PET-OMAD-S (machine-learned potential) gives TiNbCuRuAl4 (Pmm2, no. 25) ((1+1) SL) an enthalpy of formation of -0.3 eV per atom.
PET-OMat-S (machine-learned potential) predicts that MnFeCo2Pt2Ni2 (P4/mmm) (2 + 2 superlattice) has a Voigt–Reuss–Hill shear modulus of 86.99 GPa, a Hill Young's modulus E_H of 224.4 GPa, a c11 of 260.2 GPa, a c12 of 135.1 GPa, a c13 of 149.7 GPa and a c33 of 217.6 GPa.
r2SCAN+rVV10 gives a 2D slab of MoSe2 a valence band maximum below the vacuum level of 5.5 eV.
PBE+D3 gives a sheet of InS (two layers, parallel, S over In) a theoretical E_g of 1.4 eV.
DFT-LDA predicts that a 2D slab of PbI2 (two stacked monolayers, same orientation, iodine above deeper-lying iodine) has an interlayer binding energy of the bilayer of 0.136 J/m2.
DFT (PBE) gives ZrWN2 (P-6m2) a density of states within about 0.4 eV of the Fermi energy of 0.184 states/eV per atom.
WC gives NbSb2 (C2/m, no. 12) an enthalpy of formation of -0.3 eV per atom.
SevenNet-l3i5 (machine-learned potential) predicts that ZrTiSi2N4O2 (P1) (1 + 1 superlattice) has a compression modulus of 102 GPa.
DFT-LDA gives AuPd2 (P-3m1, no. 164) a density of states within about 0.4 eV of the Fermi energy of 1.049 states/eV per atom.
RPBE gives MnFeW2Si4 (Pmm2, no. 25) ((1+1) SL) a magnetic moment per atom of 0.2 Bohr magnetons per atom.
DFT (PBEsol) predicts that InGaAlAs3 (Pc, no. 7) ((2+2) SL) has a ρ_calc of 4.917 g cm⁻³, a ⟨d_NN⟩ of 2.482 Å, a unit cell dimension a of 10.05 Å, a unit-cell edge length b of 8.240 Å, a cell length c of 7.114 Å and a conventional-cell β of 90.06 degrees.
r2SCAN meta-GGA predicts that HfZrTi2N4 (P2/m, no. 10) ((2+2) SL) has a density of states within about 0.4 eV of the Fermi energy of 0.379 states/eV per atom.